Simulation summary

With r2SCAN meta-GGA, we obtain for Mn5Rh (space group P-62m, No. 189) a volume of 11.0 Å³ per atom. With DFT (PBEsol), we obtain for CsRb2Mg3H9 (space group R3m, No. 160) a static permittivity of 8.5.